formula; symmetry; theory; mean Mo–neighbor distance (12 nearest neighbors) [Å]
monoclinic Mo₂Pt₄Ni₃; No. 12; DFT (r2SCAN); 2.680
orthorhombic MoWRu₅Cu; No. 38; DFT (r2SCAN); 2.691
monoclinic Mo₂Co₃Pt₄; No. 12; DFT (PBEsol); 2.666